According to rev-vdW-DF2, the F_Se substitution with a neighbouring V_Se on the far side of free-standing 1L 2H-WSe$_{2}$ (remark: a lower bound, as the guest's own compounds aren't counted; not checked against measurements) has a ΔE$_{f}$, neutral charge state, W-rich, F supplied by F$_{2}$ gas of 0.46 eV and a ΔE$_{f}$, neutral charge state, Se-rich, F supplied by F$_{2}$ gas of 1.94 eV. At the r2SCAN+rVV10 level, In-for-Mo substitution in a freestanding 2H-phase MoS$_{2}$ monolayer (remark: a lower bound, as the guest's own compounds aren't counted; not checked against measurements) shows a Mo-rich formation energy for charge state q = 0, with indium supplied from solid In of 5.13 eV and a S-rich formation energy for charge state q = 0, with indium supplied from solid In of 2.36 eV. At the DFT-HSE06 level, C-for-S substitution in a freestanding 2H-phase WS$_{2}$ monolayer (remark: not checked against measurements) shows a formation energy when neutral (from graphite and α-S) of 3.96 eV.